First-principles data

r2SCAN run on Mg2IrIn (I-4m2) finished: avg. Bader vol. (Mg) = 5.8 Å^3, avg. Bader vol. (Ir) = 33.6 Å^3, avg. Bader vol. (In) = 24.1 Å^3